When a copper adatom on molybdenum (100) is calculated with transition-state theory on r²SCAN+rVV10 with PBEsol's prefactor (remark: this method missed its lab check on barriers; the slab's magnetism may be an artefact), the jump rate per path in the next-easiest direction after the easiest at 25 °C is 0.16 s⁻¹, the jump rate per path in the next-easiest direction after the easiest at 100 °C is 79 s⁻¹, the jump rate per path in the next-easiest direction after the easiest at 250 °C is 97000 s⁻¹ and the jump rate per path in the next-easiest direction after the easiest at 400 °C is 5e+06 s⁻¹.
We ran rev-vdW-DF2//r²SCAN+rVV10 on the reaction Si-H* + AlMe2(OiPr) → Si-Me* + AlHMe(OiPr) (ligand's swap with surface hydrogen) on Si(100)-(2×1) with a monolayer of hydrogen (one H on every dimerized Si) (1.18 nm² cell) (remark: not checked against measurements) and found that its reactant adsorption energy (negative if bound) is -0.56 eV, its energy of the separated products relative to the separated reactants is -0.03 eV, its reaction energy from isolated reactants to adsorbed products (before desorption) is -0.37 eV and its E_des of the gas-phase product is 0.34 eV.
When hexagonal CW [#187] (WC-type structure, in tension along [10-10], other stresses relaxed) is calculated with PBEsol (remark: not checked against measurements), the critical engineering strain εc at peak tensile stress is 22.5 %.
When the gas-phase ion-pair formation e⁻ + HfH2Cl2 → HfH2Cl⁺ + Cl⁻ + e⁻ is calculated with B2GP-PLYP-D3(BJ)//ωB97X-D3(BJ) (remark: not checked against measurements), the 0 K thermochemical limit for the reaction is 9.44 eV.
We ran DD-r²SCAN on tellurium incorporated on the oxygen sublattice in monoclinic HfO2 (on the O site with 4 Hf neighbours at a mean 2.20 Å, net spin 1 μB at charge +5 and 0 μB at charge +4, in a metastable form at charge +4) (remark: it has rearranged away from the named sites; one charge is never the lowest (negative U); an unsure charge correction; such values missed their lab check) and found that its vertical photoluminescence energy for electron capture at charge +5 is 4.04 eV and its vertical absorption energy for exciting an electron from the defect at charge +4 to the conduction band is 5.93 eV.
We ran r2SCAN on the vacancy–hydrogen complex (V(O)–H(i)) in tetragonal HfO4Si [#141] (in its lowest form at each charge) (remark: the supercell may bias an open shell's anisotropy; not checked against measurements) and found that its lowest of the three principal elastic dipole components, charge -2, Fermi level pinned to the VBM (positive = lattice dilation) is -3.0 eV, its intermediate principal value of the elastic dipole tensor (positive = expansive) for charge state -2, Fermi level at the VBM is 3.8 eV and its highest principal component of the elastic dipole tensor, P_max (charge state -2, Fermi level at the valence band maximum, positive for expansion of the host) is 10.3 eV.
We ran r2SCAN on an In atom (with a share of the trapped electrons; neighbours O at 2.06, 2.21 and 2.24 Å; nearest metal In at 2.84 Å; 4.22 Å from the defect) at interstitial H (charge -1; as a hydroxyl; nearest metals Zn at 2.4 Å, In at 2.6 Å, In at 2.6 Å, In at 3.0 Å and In at 3.0 Å) in a-In–Ga–Zn–O with cation ratio In:Ga:Zn = 4:2:3 (remark: such values missed their lab check, which had only other elements; a learned potential made the glass; it may ionize in a larger cell; metals trap two of the electrons, and in HSE06 such forms are almost never as stable as charge +1; includes a lasting rearrangement of the glass) and found that its nuclear quadrupole interaction constant C_Q(¹¹⁵In) is -382 MHz and its EFG asymmetry parameter η is 0.71.
When Mg_Si in IrSi(011) (Si termination, depth 1.5 Å) (axes b < a < c) is calculated with RPBE on rescaled rev-vdW-DF2 geometries (remark: the same calculation in rev-vdW-DF2 missed its lab check on pure metals), the reaction energy ΔE for host + Mg(s) → Mg-substituted host + Si(s) is 1.69 eV.
We ran r²SCAN+SOC on MgZn2-type CdCu2 (remark: not checked against measurements) and found that its Sharvin conductance per unit area through the (0001) plane is 0.697 ×10¹⁵ S/m², its Sharvin conductance per unit area through the (10-10) plane is 0.800 ×10¹⁵ S/m², its Sharvin conductance per unit area through the (11-20) plane is 0.827 ×10¹⁵ S/m², its Sharvin conductance per unit area through the (10-11) plane is 0.789 ×10¹⁵ S/m² and its average Sharvin conductance per unit area over all plane orientations is 0.787 ×10¹⁵ S/m².
When OH⁻ attack on a GeH(GeH3)(SiH3)-SiH3 cluster representing SiGe with Ge–Si bond rupture in aqueous medium (3 further explicit waters, etchant at 1 mol/L, direct path with no adduct) is calculated with LC-ωPBE-D3(BJ)/SMD//B3LYP-D4 (remark: this method missed its lab check; the change with temperature is unreliable; ωB97M-V's barriers for Ge and SiGe are far above those from measured etch rates), the log₁₀(k_TST/s⁻¹) per bond (80 °C, [etchant] = 1 M) is -9.7.
When the reaction SiH3N(CH3)2* → N(CH3)2* + SiH3* on Si-terminated tetragonal WSi2(112) is calculated with r²SCAN+rVV10//rev-vdW-DF2 (remark: not checked against measurements), the ΔE_rxn (species adsorbed separately) is -0.62 eV.
When an O atom (bonded to 4 Zn; 3.02 Å from the defect) at interstitial H (charge -1; as H on metal; nearest metals Zn at 1.7 Å, Zn at 1.8 Å, Zn at 2.6 Å, Zn at 3.3 Å and Zn at 3.3 Å) in non-crystalline Ga-Zn oxide of metal composition Ga:Zn = 1:5 is calculated with HSE06 on r²SCAN geometries (remark: such values missed their lab check; a learned potential made the glass; usually not the lowest form at this charge), the oxygen-17 quadrupolar coupling C_Q is 1.97 MHz.